formula	system	method	remark	Bader effective charge of the struck germanium atom before momentum transfer [e]	mean Bader charge on the bonded Ge neighbors before the kick [e]	mean Bader charge on the bonded Si neighbors before the kick [e]
clean Si0.5Ge0.5(100) with the p(2×2) buckled-dimer reconstruction	recoil ejection of Ge from the surface, kick along the outward normal to the Ge atom, which has 1 Ge-Ge and 2 Ge-Si bonds to the surface and lies 0.01 Å below the highest atom, 1.22 nm² cell at 0 K	r2SCAN meta-GGA	Bader's method divides the host's own bonds unreliably	0.01	-0.13	0.07